{"compound": "ZnCl adsorbed on the Ru(0001) surface precovered with 15.7 × 10^14 Zn atoms/cm²", "system": "1.02 nm² cell", "method": "optB88-vdW//rev-vdW-DF2", "remark": "the same calculation in rev-vdW-DF2 missed its lab check on clean surfaces", "formation energy w.r.t. Zn(s) + HCl(g) + H₂(g) [eV]": -0.92}
{"compound": "CH3CH2CH adsorbed on Rh(100)", "method": "RPBE//rev-vdW-DF2", "remark": "the same calculation in rev-vdW-DF2 missed its lab check", "formation energy (reference species: CH₄(g), H₂(g)) [eV]": 2.66}
{"compound": "HCOO adsorbed on the Mo(321) surface precovered with 6.3 × 10^14 Br atoms/cm²", "system": "1.11 nm² cell", "method": "optB88-vdW//rev-vdW-DF2", "remark": "the same calculation in rev-vdW-DF2 missed its lab check on clean surfaces", "formation energy E_f with respect to gaseous H₂O, CH₄ and H₂ [eV]": 0.51, "weakening of adsorption relative to the clean surface (positive if weaker) [eV]": 1.10}
{"compound": "O vacancy near the interface of HfO2/SiO2 on Si(001) (model 2)", "system": "3.1 Å into the amorphous HfO2 from interface 3, the second interface of SiO2 with HfO2, at a site bonded to 3 Hf, Fermi level at the VBM of Si, against O2 molecules", "method": "DFT-r2SCAN", "remark": "one site in one model; not checked against measurements", "formation energy, charge state 0 [eV]": 6.15}
{"compound": "atomic C adsorbed on Si-terminated tetragonal WSi2(112) precovered with 14.5 Si per nm²", "system": "1.24 nm² cell", "method": "RPBE//rev-vdW-DF2", "remark": "the same calculation in rev-vdW-DF2 missed its lab check on clean surfaces; the search may have missed a lower arrangement of the layer", "formation energy (reference species: CH₄(g), H₂(g)) [eV]": 1.29}
{"compound": "near-interface V_Si for HfO₂/SiO₂ on Si₀.₇₅Ge₀.₂₅(001) with the in-plane lattice constant of Si", "system": "1.6 Å into the Si0.75Ge0.25 from interface 4, the lower (001) face of Si0.75Ge0.25 against SiO2, at a site bonded to 4 Si, Fermi level at the VBM of Si0.75Ge0.25, against Si", "method": "DFT-HSE06", "remark": "one site in one model; the defect moves or rebonds away from this site; not checked against measurements", "formation energy, charge state +2 [eV]": 3.09}
{"compound": "single silicon vacancy near the boundary between SiO₂ and (001) Si₀.₅Ge₀.₅ epitaxially strained to Si", "system": "4.9 Å into the Si0.5Ge0.5 from interface 1, at a site bonded to 2 Ge + 2 Si, Fermi level at the VBM of Si0.5Ge0.5, against Si", "method": "DFT-r2SCAN", "remark": "one site in one model; a nearby site is lower; a lower state of another sort isn't counted; not checked against measurements", "formation energy, charge state -1 [eV]": 3.12, "formation energy, charge state -2 [eV]": 3.39}
{"compound": "CCHNH₂ adsorbed on the Co/Si termination of CoSi₂(110)", "method": "RPBE//rev-vdW-DF2", "remark": "the same calculation in rev-vdW-DF2 missed its lab check", "formation energy E_f with respect to gaseous CH₄, NH₃ and H₂ [eV]": 3.23}
{"compound": "N_O near the a-HfO₂/a-InGaZn₄O₇ interface", "system": "0.8 Å into the amorphous InGaZn4O7 from interface 2, at a site bonded to 1 Hf + 1 In + 2 Zn, Fermi level at the VBM of amorphous InGaZn4O7, against N2 molecules and O2 molecules", "method": "DFT-r2SCAN", "remark": "one site in one model; includes a wider rearrangement of the stack; not checked against measurements", "formation energy, charge state +5 [eV]": -0.87, "formation energy, charge state +1 [eV]": 3.47}
{"compound": "interstitial O near the interface of amorphous HfO2 on amorphous InGaZnO4", "system": "0.8 Å into the amorphous InGaZnO4 from interface 2, bonded to 1 Hf + 1 In + 1 O at charge +1, bonded to 1 Ga + 2 Hf at charge -2, Fermi level at the VBM of amorphous InGaZnO4, against O2 molecules", "method": "DFT-r2SCAN", "remark": "one site in one model; includes a wider rearrangement of the stack; the defect moves or rebonds away from this site; its depth differs with its charge; not checked against measurements", "formation energy, charge state -1 [eV]": 2.62}
{"compound": "CHCCHCHCC on the Al-terminated (110) surface of D0₂₃ ZrAl₃", "method": "optB88-vdW//rev-vdW-DF2", "remark": "the same calculation in rev-vdW-DF2 missed its lab check", "formation energy (reference species: CH₄(g), H₂(g)) [eV]": 7.63}
{"compound": "RuCl(CO)3 adsorbed on Al/Ru-terminated RuAl(110)", "method": "r2SCAN+rVV10//rev-vdW-DF2", "remark": "the same calculation in rev-vdW-DF2 missed its lab check; the slab's lower magnetic state isn't used", "formation energy relative to Ru(s), CH₄(g), H₂O(g), HCl(g) and H₂(g) [eV]": 1.91}
{"compound": "CH₃N(CH₃)CH₂CH₂NCH* on Al-terminated Ni₂Al₃(101̄1)", "method": "rev-vdW-DF2", "remark": "this method missed its lab check", "formation energy E_f with respect to gaseous CH₄, NH₃ and H₂ [eV]": 3.25}
{"compound": "Fe_Ga near the a-Al₂O₃/a-InGa₃Zn₂O₈ interface", "system": "0.4 Å into the amorphous InGa3Zn2O8 from interface 1, at a site bonded to 4 O, Fermi level at the VBM of amorphous InGa3Zn2O8, against bcc Fe and α-Ga", "method": "DFT-r2SCAN", "remark": "one site in one model; not checked against measurements", "formation energy, charge state 0 [eV]": 1.19, "formation energy, charge state -1 [eV]": 3.73}
{"compound": "interstitial fluorine in amorphous gallium zinc oxide (Ga:Zn = 2:1)", "system": "at a site where it rests at charge -1 as a fluoride ion, with F bonded to Ga at 1.89 Å, Zn at 2.16 Å, Fermi level at the conduction band minimum, against ½F2", "method": "HSE06 (relaxed in HSE06)", "remark": "a learned potential made the glass; not checked against measurements; one site in one model", "formation energy of the defect in the -1 charge state [eV]": -3.31}
{"compound": "CH2 adsorbed on Si-terminated MnP-type RhSi(011) (axes b < a < c) precovered with 12.6 Si per nm²", "system": "1.58 nm² cell", "method": "RPBE//rev-vdW-DF2", "remark": "the same calculation in rev-vdW-DF2 missed its lab check on clean surfaces; the search may have missed a lower arrangement of the layer", "formation energy (reference species: CH₄(g), H₂(g)) [eV]": 0.59, "weakening of adsorption relative to the clean surface (positive if weaker) [eV]": -0.74}